Calculated properties

Within transition-state theory on rev-vdW-DF2//r2SCAN+rVV10, the reaction [C4H9S]* + Mo(CO)6 → [C4H9S]Mo(CO)5* + CO at a full inhibitor layer of butanethiol (bound by BuSH → C4H9S* + ½ H2; 5.6 per nm²) on bare TiN(100) slab (1.78 nm² supercell, gas pressure 10 Pa) (remark: not checked against measurements; from a constrained structure, not a true saddle; the reference layer relaxed to a lower form; with estimated vibrations) is found to have a log10 of the reaction probability per collision (250 °C) of -56.1.